First-principles data

Within DD-RSH-CAM, Cd incorporated on the In sublattice (Cd<sub>In</sub>) in pyrochlore-type In<sub>2</sub>Si<sub>2</sub>O<sub>7</sub> (1/8 substitution) is found to have a calculated gap between filled and empty levels of 0.000 eV, a net spin moment of the cell of 1 μB and a largest spin moment on one atom of 0.157 μB.
Within DFT (r2SCAN), Sc incorporated on the Fe sublattice (Sc<sub>Fe</sub>) in FeGa<sub>3</sub> (space group P4<sub>2</sub>/mnm) (1/8 substitution) is found to have a calculated gap between filled and empty levels of 0.000 eV.
Within AM05, Ge incorporated on the P sublattice (Ge<sub>P</sub>) (site 1 of 3) in Al<sub>2</sub>B<sub>6</sub>N<sub>5</sub>P<sub>3</sub> (space group P3m1) (dopant: Ge, 16.7%) is found to have a calculated gap between filled and empty levels of 0.000 eV.
B incorporated on the Ge sublattice (B<sub>Ge</sub>) (5-fold site) in post-titanite CaGe<sub>2</sub>O<sub>5</sub> (1/8 substitution) was studied in hybrid DFT (HSE06), where its calculated gap between filled and empty levels equals 2.009 eV, its net spin moment of the cell equals 1 μB and its largest spin moment on one atom equals 0.462 μB.
Within r²SCAN+D4, CdHg<sub>5</sub>SeTe<sub>5</sub> (space group P1) is found to have a calculated gap between filled and empty levels of 0.000 eV.
A neutral vacant P site (Va<sub>P</sub>) in NaAlPH (space group P6<sub>3</sub>mc) (72-atom simulation cell) was studied in DFT (r2SCAN), where its calculated gap between filled and empty levels equals 0.000 eV.
Bi incorporated on the Sn sublattice (Bi<sub>Sn</sub>) in SnGaF<sub>5</sub> (space group C2/c) (1/4 substitution) was studied in MN15, where its calculated gap between filled and empty levels equals 3.536 eV, its net spin moment of the cell equals 1 μB and its largest spin moment on one atom equals 0.429 μB.
Within DFT-LDA, the neutral Pb self-interstitial (Pb<sub>i</sub>) in ordered PbS<sub>0.75</sub>Se<sub>0.25</sub> (space group Pmmm) (32-atom simulation cell) is found to have a calculated gap between filled and empty levels of 0.000 eV.